At the r²SCAN+rVV10 shifted to the HSE06 gap level, monoclinic Rb6Au2Br3Cl (No. 12) shows a photon energy at which the direct absorption coefficient reaches 1 μm⁻¹ of 3.91 eV, a calculated onset energy in excess of the band gap E_g of 0.17 eV, a photon energy at which the direct absorption coefficient reaches 10 μm⁻¹ of 3.91 eV, a direct contribution to the absorption coefficient at 589 nm of 0.00 per μm and a photovoltaic efficiency limit of a 0.5 μm film from direct optical transitions of 0.1 %.